First-principles data

Q: What does DFT-r2SCAN give for Mo(Sc) Σ3 (112)/[1-10] symmetric tilt grain boundary, bcc Mo host with Sc at the boundary (1 solute atom per 0.73 nm²) (remark: only its sign was checked against measurements)?
A: The solute-induced change in the work of separation per solute atom in the Rice-Wang model, lowest-energy site on either fracture surface (negative = embrittling) is -1.19 eV and the areal change in separation energy caused by the solute, for the most favorable site on either fracture surface is -0.26 J/m².

Q: What does DFT-r2SCAN give for grain-boundary S in fcc Cu (Σ17 symmetric tilt, (410) plane, [001] axis) (1 solute atom per 0.79 nm²) (remark: only its sign was checked against measurements)?
A: The ΔW_sep per solute atom (Rice-Wang), as-cleaved solute site, negative for embrittlement is -1.67 eV and the areal change in separation energy caused by the solute, with no solute rearrangement to other sites on the fracture surface is -0.34 J/m².